First-principles data

P42/nmc tetragonal Hf$_{0.5}$Zr$_{0.5}$O$_2$, Ga on 12.5% of cation sites, compensating O vacancies on 3.12% of O sites, clamped to the polar phase's (001) plane at -2% biaxial strain, in its own lowest orientation, one quasi-random Hf14Zr14Ga4O62 cell
functional: r²SCAN+rVV10
remark: the tetragonal cell is distorted, and is tetragonal only on average
calculated density: 8.098 g/cm3
effective polar phonon frequency: 279 cm^-1

Ta$_2$N in P-3m1, W randomly substituted for Ta, 3.0 per 100 lattice sites, or 5% of the Ta sites
functional: GGA-PBEsol
theoretical density: 15.9 g/cm3
volume change relative to the perfect crystal with the same number of lattice sites (uncertainty at least 0.5 percentage points): -0.5 %